According to DFT (r2SCAN), a neutral Cu-on-Si antisite (next to 4 Ir and 1 Si) in Sr2Ir2CuSi3 [Amm2] (32-atom cell) has a DOS within ~0.4 eV of E_F of 0.388 states/eV per atom.

According to r²SCAN+SOC, a neutral Cu vacancy (next to 4 Al, 3 Cu and 4 Ir) in Al3 Cu3 Ir2 [No. 156] (32-atom host supercell) has a DOS within ~0.4 eV of E_F of 0.364 states/eV per atom.

At the DFT (PBEsol) level, C2 P1 Se1 Zr4 [No. 187] shows a DOS within ~0.4 eV of E_F of 0.369 states/eV per atom.

At the SCAN level, a neutral Sn vacancy (next to 2 Si and 2 Sn) in Ge1 Si3 Sn4 [No. 1] (32-atom host supercell) shows a DOS within ~0.4 eV of E_F of 0.184 states/eV per atom.

At the hybrid DFT (HSE06) level, P-site Te (next to 2 P and 2 W) in P4 W1 [No. 15] (on 1 of 24 sublattice sites) shows a DOS within ~0.4 eV of E_F of 0.149 states/eV per atom.

At the hybrid DFT (HSE06) level, Co2 Mo1 Si3 Ti3 [No. 38] shows a DOS within ~0.4 eV of E_F of 0.356 states/eV per atom.

At the hybrid DFT (HSE06) level, a neutral Ge vacancy in V6GeSb [Pm-3] (32-atom cell) shows a DOS within ~0.4 eV of E_F of 0.686 states/eV per atom.

At the BEEF-vdW level, a neutral Zn vacancy in Ni1 Pt1 Ti1 Zn1 [No. 119] (32-atom host supercell) (remark: doubtful: the average over energy may be far from the value at the Fermi level itself, and can even change the other way) shows a DOS within ~0.4 eV of E_F of 0.558 states/eV per atom.

According to DFT (r2SCAN), neutral antisite Si on the Co sublattice in Co4 Ni1 Si5 [No. 83] (30-atom host supercell) (remark: doubtful: the run may have ended in a false, metastable or unconverged electronic or spin state) has a DOS within ~0.4 eV of E_F of 0.413 states/eV per atom, a spin polarization near E_F of -15.52 %, a net μ_spin per cell of 2.448 μ_B and a largest on-site spin moment of 0.479 μ_B.

According to mBEEF, a neutral Ta vacancy (site 1 of 5) in C8 Ta5 V1 W2 [No. 8] (48-atom host supercell) has a DOS within ~0.4 eV of E_F of 0.331 states/eV per atom.

At the DFT (LDA) level, Au8 Pd1 Zn6 [No. 148] (remark: doubtful) shows a DOS within ~0.4 eV of E_F of 0.281 states/eV per atom.

According to DFT (LDA), Co-site As in C15 NbCo2 [No. 227] (on 1 of 16 sublattice sites) has a DOS within ~0.4 eV of E_F of 1.446 states/eV per atom.